Within r²SCAN+rVV10, Ni substituting for Sn in pyrite-type SnO2 [Pa-3] (1 in 16) is found to have a ΔE_sub of 4.23 eV.